Calculated properties

According to r2SCAN meta-GGA, the (-121) surface of Mg8Cd7SnTe4Se12 (P1) has a surface energy σ of 0.37 J m⁻².